Calculated properties

Task: estimate the GGA-PBEsol result for a neutral vacancy on the Si sublattice (VSi) (next to 3 Ge and 1 Si) in ordered Si0.5Ge0.375Sn0.125 (space group P3m1, trigonal) (32-atom supercell, referenced to the pure elements).
Answer: formation energy E_f 2.43 eV